Computed values

Ni(iPr-amd)2 adsorbed on Al/Ni-terminated NiAl(110) precovered with 4.9 C2H5 per nm², 1.64 nm² cell, iPr-amd: N,N'-diisopropylacetamidinate by rev-vdW-DF2 (remark: this method missed its lab check on clean surfaces; it binds differently on the clean surface) => adsorption energy penalty vs. the clean surface (positive = weaker binding) 1.15 eV
gaseous MnO2F, name: fluorodioxomanganese by B2GP-PLYP-D3(BJ)//ωB97X-D3(BJ) (remark: not checked against measurements; a ground state's spin is unsure; spin-contaminated; this method's vertical and adiabatic electronic energies are in an impossible order, so at least one is poor) => EA_v 2.79 eV
interface model of monoclinic HfO2(001) on a-SiO2, O vacancy with added 2 H (charge +4; 0.1 Å into the amorphous SiO2 from the interface; nearest its centre are O at 1.6 Å, H at 1.9 Å and O at 2.1 Å) in a stack by PBEsol on HSE06 geometries (remark: atoms' shifts narrowly missed their lab check; one small model of the interface; the passivant doesn't stay bonded at the defect) => defect-induced initial-state Si 2p CLS of a single atom at 4.0 Å from the centre of the defect 0.51 eV, defect-induced initial-state Hf 4f CLS of a single atom at 4.0 Å from the centre of the defect 1.41 eV, defect-induced initial-state O 1s CLS of a single atom at 4.3 Å from the centre of the defect 1.03 eV, defect-induced initial-state Hf 4f CLS of a single atom at 4.4 Å from the centre of the defect 0.64 eV, average initial-state O 1s BE shift due to the defect for 2 atoms 4.5 Å from its center 0.78 eV, defect-induced initial-state O 1s CLS of a single atom at 4.6 Å from the centre of the defect 0.91 eV
amorphous phase of In-Ga-Zn-O with 1:2:1 cation stoichiometry, O atom (bonded to 1 In and 2 Ga; 3.76 Å from the defect) at interstitial H (charge +1; as a hydroxyl; nearest metals Ga at 2.4 Å, Zn at 2.6 Å, Ga at 2.7 Å, Ga at 3.3 Å and In at 3.4 Å) by r²SCAN (remark: such values missed their lab check; a learned potential made the glass) => C_Q(¹⁷O) 6.05 MHz, electric field gradient asymmetry parameter 0.14
amorphous In-Ga-Zn oxide (In:Ga:Zn = 3:2:1), H atom (neighbours In at 1.89 Å (which has 4 O), In at 2.06 Å (5 O), In at 2.20 Å (5 O); nearest O at 2.48 and 2.66 Å) at an O vacancy holding one H (charge 0; as H on metal; the missing O was bonded to 4 In; nearest metals In at 2.1 Å, In at 2.1 Å, In at 2.1 Å, In at 2.6 Å and In at 2.9 Å) by r²SCAN (remark: not checked against measurements; a learned potential made the glass; it may ionize in a larger cell; this form is never the stable one in HSE06) => ¹H a_iso 24 MHz, A_min(¹H) (hyperfine principal value of smallest magnitude) 21.5 MHz, ¹H hyperfine interaction along the principal axis of second-strongest coupling 21.9 MHz, principal ¹H hyperfine coupling constant of greatest magnitude 28.5 MHz
germanium vacancy (V_Ge) in the vicinity of the Ge(001)-GeO2 interface, 2.1 Å into the Ge from interface 1, at a site bonded to 4 Ge by HSE (remark: one site in one model; the defect moves or rebonds away from this site; includes a wider rearrangement of the stack; not converged with the cell's size; this method missed its lab check) => vertical CTL (0 → -1) referenced to the Ge VBM 0.70 eV, reorganization energy in the final charge state, q = 0 → -1 0.45 eV, vertical CTL (-1 → 0) referenced to the Ge VBM -0.12 eV, reorganization energy in the final charge state, q = -1 → 0 0.38 eV, mass-weighted displacement ΔQ between charge states 0 and -1 9.0 amu^½ Å
(101) surface of α-cristobalite SiO2 with a single-silanol density of 4.9 nm⁻², C atom (in a molecule with no bond to the surface; bonded to 3 H and C; one of 3 alike) of intact adsorbed Sb(OEt)3, coverage 0.61 per nm² by PBEsol ΔSCF on r2SCAN+rVV10 geometries (remark: its lab check passed, but had no case like this; less sure, as electrons probably drifted into a level that the hole pulls down) => C 1s core-level binding energy (CLBE, from the surface's pre-adsorption vacuum level, aligned to one measured peak) 290.51 eV
bare Ni(111), ordered monolayer of the carboxylic acid C13H10O2 (R-COOH → RCOO* + ½ H2, R = biphenyl-4-yl), 4.81 molecules per nm², 2 per cell by rev-vdW-DF2 (remark: this kind of calculation missed its lab check; such changes were mostly too negative) => work-function modification Δϕ due to the coating -1.77 eV
monoclinic ZrO2 (space group P2_1/c), nearest-neighbor C(O)–Mg(Zr) pair, charge +1, spin 1/2, on the O site with 3 Zr at a mean 2.09 Å, about C1 symmetry, nucleus: O with 1 C at 1.40 Å and 2 Zr at 2.12 to 2.17 Å, 1.4 Å from the atom with the most spin by r2SCAN on HSE06 geometries (remark: this charge is never the stable one; in a test radical the isotropic part was over 25% off the all-electron value) => isotropic ¹⁷O HFCC -16.9 MHz, anisotropic ¹⁷O hyperfine coupling constant b (A∥ = a + 2b) -13.6 MHz
gas-phase reaction SiHI2NH2 + NH3 → SiI2(NH2)2 + H2 by CCSD(T)//ωB97X-D3(BJ) => Δ_rH(298 K) -64.9 kJ mol⁻¹
ferroelectric orthorhombic HfO2, nearest-neighbor F(O)–Ti(Hf) pair, charge 0, spin 1/2, on the O site with 3 Hf at a mean 2.10 Å, about C1 symmetry, nucleus: O with 2 Hf at 2.01 to 2.09 Å and 1 Ti at 2.12 Å, 2.12 Å from the atom with the most spin by DD-PBE0 on HSE06 geometries (remark: the electron may be partly the host's own) => isotropic ¹⁷O HFCC 2.40 MHz, anisotropic ¹⁷O hyperfine coupling constant b (A∥ = a + 2b) -2.04 MHz, C_Q(¹⁷O) 1.80 MHz, spin density integrated over the atom's Voronoi cell 0.016 electrons
Ru(0001) surface with a monolayer of hydrogen adsorbed at fcc hollow sites, Si atom (bonded to 2 H and 2 N, and to 2 Ru of the surface) of intact adsorbed SiH2(NHtBu)2, coverage 0.63 per nm² by r2SCAN+rVV10 (remark: at best metastable, as a reacted form is lower) => minimum bond distance r_min(Si–H) 1.71 Å, largest bond length d(Si–H) 1.72 Å, bonded Si–N distance 1.72 Å, adsorbate–substrate bond distance d(Si–Ru) 2.45 Å, z coordinate relative to the highest non-hydrogen atom of the slab without adsorbate 2.3 Å
one HF molecule on free-standing graphene with a trivacancy, dissociated and chemisorbed by HSE06-D3(BJ) on r2SCAN+rVV10 geometries (remark: bonds of the sheet break open; one such state, which may not be the lowest) => net spin magnetic moment μ_s 2 μ_B
S on O's site near the interface of amorphous HfO2 on monolayer MoS2, 1.4 Å into the amorphous HfO2 from interface 2, at a site bonded to 3 Hf by r2SCAN+rVV10 (remark: one site in one model; includes a wider rearrangement of the stack; the same calculation in HSE06 missed its lab check) => effective correlation energy U (negative for negative-U behavior), charge state +1 -1.53 eV
Si(CH3)(OH)2–CH3 + HF (aqueous Si–C cleavage, low-k organosilicate cluster model), 3 further explicit waters, etchant at 1 mol/L, a second alternative to the lowest path found, direct path with no adduct by DLPNO-CCSD(T)/CBS//B3LYP-D4 plus ωB97M-V/SMD solvation (remark: this method missed its lab check) => activation free energy at 25 °C (largest rise from the reactants or any earlier minimum) 183.6 kJ mol⁻¹
Ni2Al3 (space group P-3m1), vanadium diffusion via vacancies, on Ni's site, paired with a vacancy of Ni by PBEsol on r2SCAN geometries (remark: not checked against measurements) => binding energy of the solute–vacancy pair (positive values mean binding) 0.86 eV
Ge, nearest-neighbor Sb(Ge)–Sn(Ge) pair, at the measured lattice, charge +1 by r²SCAN => Ge Bader charge averaged over 3 atoms located 3.2 Å from the center of the defect -0.09 e, Ge Bader charge averaged over 3 atoms located 3.3 Å from the center of the defect 0.00 e, Ge Bader charge averaged over 6 atoms located 4.2 Å from the center of the defect 0.01 e, Ge Bader charge averaged over 6 atoms located 5.1 Å from the center of the defect 0.01 e
cubic La2O3, Cu(i), with the pure elements as reservoirs by HSE (remark: a lower state may be missing; not checked against measurements) => defect formation energy E^f for a mid-gap Fermi level 1.26 eV, preferred defect charge q with the electron chemical potential at mid-gap 1 e, formation energy at the VBM for charge state +3 -2.87 eV, formation energy at the VBM for charge state +2 -2.38 eV, formation energy at the VBM for charge state +1 -1.21 eV, formation energy at the VBM for charge state -1 7.39 eV
a shorted capacitor of polar (Pca21) Hf0.5Zr0.5O2 (001) between Ti-ended TiN(111) electrodes, 8 cation planes thick, ordered alloy, rock-salt TiN strained to fit the film, abrupt single-domain model, polarization counted from cubic fluorite, with W in place of all the outermost cations and 1 O added for each outermost cation at its top interface, at the bottom electrode by spin-polarized r2SCAN+rVV10 on geometries relaxed without spin (remark: the same calculation in r2SCAN+rVV10 missed its lab check; sensitive to spin; includes any change in the interface's bonding) => ΔΦ_B for electrons (P away from electrode − P toward electrode) 0.74 eV
ZnO, Ni(Zn), charge 0, spin 1, about Cs symmetry, nucleus: O with 1 Ni at 1.97 Å and 3 Zn at 1.97 to 1.98 Å, 1.97 Å from the atom with the most spin by HSE => oxygen-17 hyperfine interaction tensor eigenvalue closest to zero -13.0 MHz, intermediate-magnitude principal value of the ¹⁷O hyperfine tensor -14.3 MHz, ¹⁷O principal hyperfine coupling constant (largest in magnitude) -28.4 MHz, core-polarization contribution to the ¹⁷O isotropic hyperfine coupling constant 3.52 MHz
N_O+H near the a-SiO2/a-InGaZnO4 interface (model 2), 3.5 Å into the amorphous InGaZnO4 from interface 2 by HSE (remark: one site in one model; the passivant doesn't stay bonded at the defect; its depth differs with its charge) => net magnetic moment (spin only) in charge state +4 2 μ_B, max. Hirshfeld spin per atom (N, q = +4) 0.92 μ_B
monoclinic Ga2O3, nearest-neighbor Zr(Ga)–v(Ga) pair, on the Ga site with 4 O neighbours at a mean 1.84 Å and the Ga site with 6 O neighbours at a mean 2.00 Å, net spin 1 μB at charge -1 and 0 μB at charge -2, in a metastable form at charge -1 and -2 by r²SCAN (remark: one charge is never the lowest (negative U); this method missed its lab check) => double acceptor level (-2/-1) above E_v 1.23 eV, double acceptor level (-2/-1) below E_c 1.79 eV
α-Al2O3 (space group R-3c), Re(Al), net spin 2 μB at charge 0 and 1 μB at charge -1 by r²SCAN (remark: a lower electronic state was found; such values missed their lab check) => E(q = 0, R_eq of q = -1) − E(q = 0, R_eq of q = 0) 1.14 eV, electron–phonon coupling strength (Huang–Rhys factor) in charge state 0, from the geometry of charge state -1 17, effective vibrational quantum ħΩ at charge 0 along the generalized coordinate Q between charge states 0 and -1 56 meV, E(q = -1, R_eq of q = 0) − E(q = -1, R_eq of q = -1) 1.14 eV, electron–phonon coupling strength (Huang–Rhys factor) in charge state -1, from the geometry of charge state 0 18, effective vibrational quantum ħΩ at charge -1 along the generalized coordinate Q between charge states 0 and -1 54 meV
gaseous SnMeF, name: fluoro(methyl)tin by binary-encounter-Bethe (BEB) theory on G0W0 levels//ωB97X-D3(BJ) (remark: not checked against measurements) => total EI cross section (70 eV) 8.43 Å², total EI cross section (100 eV) 8.17 Å², total EI cross section (200 eV) 6.49 Å², total EI cross section (500 eV) 3.83 Å², total EI cross section (1000 eV) 2.33 Å²